DFT results

[HSE06] BeAlAsTe in Pca21: calculated bandgap = 2.54 eV
[r²SCAN+rVV10] Cu₂MnSiSe₄ in #121: largest site-resolved magnetic moment = 4.26 μB, magnetization = 0.00 T, min(E_non-FM) − E_FM = -7.3 meV per magnetic atom
[r²SCAN+rVV10] Tl₂PbTe₂ in #160: volume = 35.0 Å³/atom
[r²SCAN+rVV10] CaTh₂I₆ in #12: signed distance to the hull of all other phases (positive above) = 20 meV atom⁻¹
[r2SCAN] Ni₂CoS₄ in #74: net magnetization = 0.00 μ_B/atom
[PBE] Hf₃InB in #221: D_calc = 11.24 g/cm³, signed distance to the hull of all other phases (positive above) = 32 meV atom⁻¹, atomisation energy per atom = 5.93 eV atom⁻¹, electronic DOS g(E_F) = 0.51 per eV per atom
[rev-vdW-DF2] KCu₄Se₃ in #123: D_calc = 5.68 g/cm³, signed distance to the hull of all other phases (positive above) = 15 meV atom⁻¹, electronic DOS g(E_F) = 0.37 per eV per atom
[r²SCAN+rVV10] ordered CrBr₀.₅Cl₂.₅ in #8 (remark: the magnetic order is undecided): net magnetization = 0.75 μ_B/atom
[r2SCAN] InPaF6 in P42/m: net magnetization = 0.00 μ_B/atom
[LDA against the same mixture] LaNiSb in P63/mmc, compare: mixture: ΔE_LDA vs. competing-phase mixture = -48 meV atom⁻¹
[r2SCAN] K2NiF4-type SrLaCoO₄ in #107: largest site-resolved magnetic moment = 1.78 μB, magnetization = 0.26 T
[r²SCAN+U] RbPdCrF6 in P4/nmm: largest site-resolved magnetic moment = 2.42 μB, magnetization = 0.42 T, min(E_non-FM) − E_FM = 10.6 meV per magnetic atom
[PBEsol+DMFT at 600 K, paramagnetic] Rb3VF5 in P4/mmm, double counting: following, kelvin: 600: E_g (DMFT, paramagnetic) = 4.2 eV, largest screened local moment along one axis from paramagnetic DMFT = 3.0 μB, highest DMFT-calculated instantaneous local moment along the quantization axis = 3.01 μB
[r2SCAN] PmHg7 in Fm-3m: volume = 25.6 Å³/atom
[r2SCAN] MnFeF₆ in #15: formation energy per atom = -2.69 eV atom⁻¹
[r²SCAN+rVV10] HgSi₂O₄Cl₂ in #11: B_0 = 42 GPa